Compound  Space group  Case  Theory  Average Mg–C bond length (3 bonds of the defect Mg, 96-site supercell, single k-point) [angstrom]
4H-SiC  P63mc  Mg on Si's site next to S on C's site, 4H polytype, charge +1, C3v symmetry  RPBE at r2SCAN's lattice  2.039